First-principles data

| Crystal | Case | Functional | Remark | Result |
|---|---|---|---|---|
| an O vacancy holding one H in amorphous In-Sn-Zn oxide (In:Sn:Zn = 4:1:1) | Fermi level at the conduction band minimum, against ½O2 and ½H2 | HSE06 | a learned potential made the glass; not checked against measurements | standard deviation of the formation energy over sites, charge state +1 0.42 eV |
| H_O (one H on an O site) in amorphous In-W-Zn oxide with In:W:Zn = 3:1:2 | E_F at the conduction band edge, referenced to half the total energies of O2 and H2 | HSE06 | a learned potential made the glass; not checked against measurements; single trapped electrons weren't searched, and may be lower in hybrids; at some sites another trap is over 1 eV lower | standard deviation of the formation energy over sites, charge state -1 0.69 eV |
| Cl at an interstitial site in low-density amorphous InGaZnO4, ρ = 4.75 g cm⁻³ | E_F at the CBM, referenced to ½Cl2 | r2SCAN | a learned potential made the glass; not checked against measurements | standard deviation of the formation energy over sites, charge state -1 0.25 eV |
| oxygen vacancy (V_O) in amorphous indium gallium zinc oxide with In:Ga:Zn = 2:1:3 | E_F at the CBM, referenced to ½O2 | DD-PBE0 | a learned potential made the glass; not checked against measurements | standard deviation of the formation energy over sites, charge state +2 0.77 eV |
| a-Ga-Zn-O (Ga:Zn = 5:1) containing an F_i defect | E_F at the CBM, referenced to ½F2 | DD-PBE0 | a learned potential made the glass; not checked against measurements | standard deviation of the formation energy over sites, charge state -1 0.17 eV |
| O-vacancy defect in an a-In-W-O film composition of In:W = 5:1 (atomic) | E_F at the CBM, referenced to ½O2 | HSE06 (relaxed in HSE06) | a learned potential made the glass; not checked against measurements; single trapped electrons weren't searched, and may be lower in hybrids | standard deviation of the formation energy over sites, charge state +2 0.60 eV |